Simulation summary

At the r2SCAN+rVV10 level, a surface Ni atom (bonded to 4 Si, and to 2 C of the adsorbate; 0.1 Å above the adsorbate-free surface's top heavy atom) beside intact adsorbed RuCp2 on bare NiSi (010) substrate (Pnma axes, b < a, c) (0.89 nm⁻² coverage) (remark: the thin slab distorts; the surface is metastable, as it has a lower form; partly dissociated, with a bond stretched by over 18%) shows a Ni-Si bond length (min) of 2.22 angstrom, a max. Ni-Si bond distance of 2.34 angstrom, a length of the shortest nickel–carbon bond to the adsorbate of 2.31 angstrom and a longest surface–adsorbate Ni–C bond of 2.36 angstrom.